Computed values

* bare anatase TiO2(101), ordered monolayer of the sulfonic acid C18H38O3S (R-SO3H → RSO3* + H*, R = octadecyl, H* on a surface anion), 2.58 molecules per nm², 1 per cell: BEEF-vdW on rev-vdW-DF2 geometries (remark: this kind of calculation missed its lab check; such changes were mostly too negative) work function shift ΔΦ on coating (vacuum-level step, excluding band bending) -0.07 eV
* a-Hf2Si2O5N2, reaction Hf-O + H2O → Hf-OH + H-O of one molecule with one Hf-O bond, one bond picked for low TS energy, r = 2.02 Å, attacked Hf coordination: 3 O + 2 N, leaving O coordination: 3 Hf (122°, 133° to the bond): transition-state theory on r²SCAN+rVV10 (remark: not checked against measurements; a learned potential made the glass; other bonds change too; may be several orders of magnitude too high; the search is unsure in glasses with a metal; the attacked bond doesn't fully break; no tunnelling or back reaction) lg k at 25 °C (rate constant k in s⁻¹, reactant molecule already beside the bond) 0.2, common logarithm of the rate per bond in s⁻¹ at sorption equilibrium with 1 bar of gas at 25 °C 0.2
* isolated Be⁰–Cu⁰ atom pair, lowest state found, referenced to the free atoms: scalar-relativistic PBE0 (remark: not checked against measurements) E_int at R = 0.35 Å 655.2 eV, E_int at R = 0.4 Å 468.4 eV, E_int at R = 0.45 Å 344.7 eV, E_int at R = 0.5 Å 257.2 eV, E_int at R = 0.6 Å 144.7 eV, E_int at R = 0.7 Å 82.28 eV
* amorphous In-Ga-Zn oxide (In:Ga:Zn = 1:3:6), O atom (neighbours Ga at 1.86 Å (which has 4 O), Zn at 1.95 Å (4 O), Zn at 2.00 Å (3 O), Zn at 2.24 Å (4 O); 2.69 Å from the defect) at an O vacancy (charge 0; the missing O was bonded to 4 Zn; nearest metals Zn at 1.6 Å, Zn at 1.7 Å, Zn at 1.8 Å, Zn at 1.9 Å and Zn at 2.7 Å): LAK on r²SCAN geometries (remark: such values missed their lab check; a learned potential made the glass) NQCC C_Q for ¹⁷O 3.03 MHz, asymmetry ηQ of the quadrupole coupling tensor 0.38
* SiHCl2 adsorbed on the Si-terminated (111) face of C54-type TiSi2 after preadsorption of 8.8 Br atoms per nm², 1.36 nm² of surface per periodic cell: rev-vdW-DF2 (remark: the surface itself rearranges; the layer rearranges into a higher form than its reference, and a lower one may exist; an adsorbed state may be short-lived; the layer has a lower arrangement that the search missed; the search may have missed a lower arrangement of the layer; may include a further rebuilding of the surface; the layer is metastable) shortest Si(adsorbate)–Si(surface) bond length 2.38 Å, longest Cl-Si bond length in the adsorbate 2.06 Å, d(Si–H) in the adsorbate 1.48 Å
* m-HfO2, Si replacing O, Wyckoff position 4e, coordinated by 3 Hf and 1 O at an average distance of 2.19 Å: r²SCAN with HSE06 band edges (remark: the host's gap may be too narrow; the carriers probably lie mostly on the host's atoms) E(0/−2) - E_VBM 4.65 eV, E_CBM - E(0/−2) 1.03 eV
* a-InGaZnO4 (low density, 5.53 g/cc), Zn atom (bonded to 4 O at 1.97 to 2.10 Å), sample 8, generated by quenching, no defect introduced: r²SCAN (remark: such values missed their lab check; a learned potential made the glass) zinc-67 quadrupolar coupling C_Q 18.9 MHz, asymmetry ηQ of the quadrupole coupling tensor 0.65
* single Ru impurity atom in glassy SiOₓ with x = 1.5, q = 0, mean over supercells: r²SCAN (remark: not checked against measurements; the glass is a bond-switching model; an electronic state is unsure; may be too low, as a lower state was found) ΔE‡ for 10 Å migration from the lowest-energy site 4.39 eV
* breakup of free BCl2(OH)⁺ into the OH⁺ fragment ion and its neutral partner BCl2: ωB97M-V//ωB97X-D3(BJ) (remark: not checked against measurements) dissociation energy (T = 0 K) 8.13 eV
* the reaction OH* → H* + O* on Si-terminated NiSi2(111): rev-vdW-DF2 (remark: not checked against measurements) ΔrE for separately adsorbed species 0.78 eV
* a Ge dangling bond (backed by three Ge) near the interface of Al2O3 on Ge(001), 0.3 Å into the Ge from interface 1, the upper (001) face of Ge against Al2O3, Fermi level at the VBM of Ge, against H2 molecules: HISS (remark: one site in one model; includes a wider rearrangement of the stack; not checked against measurements) formation energy of the defect in charge state +1 relative to the same site passivated by hydrogen -1.19 eV
* Mo(110)-(2×1)-O (θ = 1/2, 3-fold hollow sites), C atom (bonded to 2 O and C) of intact adsorbed acetic acid, θ = 0.89 nm⁻²: r²SCAN on r²SCAN+rVV10 geometries ground-state Bader charge of C 1.56 e, net Bader charge of the core-ionized carbon atom, core-hole charge included 0.32 e, adsorbate's uptake of Bader electrons in response to core ionisation (overstates the charge transfer) 1.03
* cyclo[C(C(CH3)2)CHCHC(CH3)(O)CHCH]* → cyclo[C(C(CH2)(CH3))CHCHC(CH3)(O)CHCH]* + H* on Ru(10-11): rev-vdW-DF2 (remark: not checked against measurements) ΔrE for separately adsorbed species -0.52 eV
* corundum (Al2O3), P replacing Al, charge +1, spin 1/2, about C3 symmetry, nucleus: O with 4 Al at 1.85 to 1.97 Å, 4.88 Å from the atom with the most spin, mean of 3 alike: HSE (remark: this charge is never the stable one) a_iso(¹⁷O) -3.97 MHz, A_dip(¹⁷O) (A∥ = A_iso + 2A_dip) -0.90 MHz, ¹⁷O quadrupole coupling constant 2.56 MHz, asymmetry of the EFG tensor 0.47, N↑ − N↓ in the atom's Voronoi cell 0.005 electrons, net p-electron spin within the atom's projector augmented-wave sphere 0.004 electrons
* vapor-phase ligand metathesis of NbF5 with BCl3 giving NbClF4 and BCl2F: r²SCAN-D4//ωB97X-D3(BJ) (remark: not checked against measurements) 298 K reaction enthalpy -32.4 kJ mol⁻¹
* Si-Si bond cleavage by aqueous HF2⁻ at SiH2-SiH2 in the SiH2(SiH2)3 ring cluster model of amorphous silicon, 3 extra explicit H2O, [etchant] = 1 M, associative pathway: DLPNO-CCSD(T)/CBS//B3LYP-D4 plus ωB97M-V/SMD solvation (remark: this method missed its lab check) free energy of activation ΔG_act (25 °C, max. rise from reactants or any prior minimum) 63.8 kJ mol⁻¹, log10 of the pseudo-first-order Eyring rate constant per bond in s⁻¹ at 25 °C and 1 mol/L etchant 1.6